Calculated properties

wurtzite CdS (P63mc), interstitial C
functional: DD-RSH-CAM
distance from the C atom to its nearest neighbour, S (charge +4): 1.71 Å
distance from the C atom to its nearest neighbour, S (charge +3): 1.75 Å
distance from the C atom to its nearest neighbour, S (charge +1): 1.58 Å
distance from the C atom to its nearest neighbour, S (charge 0): 1.66 Å

3R-molybdenum disulfide (R3m), point defect C_i
functional: HSE06 hybrid DFT
distance from the C atom to its nearest neighbour, S (charge 0): 1.63 Å